Computed values

tetragonal BaO$_{2}$, oxygen-site beryllium, substituted fraction x = 1/32 by GGA-PBEsol => substitution energy 2.92 eV
ZnAl$_{2}$Se$_{3}$Te (P1, No. 1), neutral aluminum vacancy (site 2 of 2), supercell of 35 atoms by WC => net spin moment of the cell 0.990 μB, largest spin moment on one atom 0.379 μB
InGaSb$_{2}$ (C222, No. 21) by WC => density of states within about 0.4 eV of the Fermi level 0.423 states/eV per atom
Mg$_{4}$IrRhGe$_{2}$ (P$\bar{6}$m2, No. 187), (11$\bar{2}$0) surface plane, 8.5 Å thick film by GGA-PBEsol (remark: doubtful) => density of states within about 0.2 eV of the Fermi level 0.433 states/eV per atom
Zr$_{2}$N (P$\bar{3}$m1, No. 164) by r2SCAN meta-GGA => volume 16.4 Å³ per atom
La2CoAlO6 (R-3), (11-20) surface, 5.4 Å film by HISS => ionization potential 7.29 eV
Sc$_{5}$SiTe$_{5}$ (C2/m, No. 12) by rev-vdW-DF2 => density of states within about 0.4 eV of the Fermi level 0.313 states/eV per atom
Rb$_{2}$TeAt$_{6}$ (I4/m, No. 87), (101) surface plane, 13.5 Å thick film by HSEsol => computed band gap 1.79 eV
MnCuGa, (11$\bar{2}$0)-cut slab, ~8 Å thick by HSE06 hybrid DFT => density of states within about 0.2 eV of the Fermi level 0.306 states/eV per atom, spin polarisation near the Fermi level -28.31 %, largest spin moment on one atom 4.195 μB
ZnIn$_{2}$S$_{2}$Se$_{2}$ (P1, No. 1), zinc-site cadmium, substituted fraction x = 1/5 by DFT-LDA (remark: doubtful: it includes the strain energy of another functional's geometry) => substitution energy 0.35 eV
Ta$_{2}$Se (P4/nmm, No. 129) by rMS-RPBEl => density of states within about 0.4 eV of the Fermi level 0.582 states/eV per atom
RbCl$_{2}$F (Cm, No. 8), (010) surface plane, 6.9 Å thick film by r2SCAN meta-GGA => mean distance to the nearest neighbour 2.219 Å, distance between the film's outermost nuclei 5.162 Å, shortest distance between two atoms 2.009 Å
PdIn2 (I4/mcm) by DFT-LDA => volume 19.5 Å³ per atom
Ta$_{3}$W$_{2}$Mo$_{2}$ (P$\bar{1}$, No. 2), (100) surface plane, 8.1 Å thick film by rev-vdW-DF2 => density of states within about 0.2 eV of the Fermi level 0.807 states/eV per atom
MgCdZn$_{3}$O$_{5}$ (Cm, No. 8), neutral zinc vacancy (site 2 of 3), supercell of 30 atoms by r2SCAN meta-GGA => net spin moment of the cell 2 μB, largest spin moment on one atom 0.278 μB
Ti2IrSi2 (P4/mbm) by r2SCAN meta-GGA => volume 14.6 Å³ per atom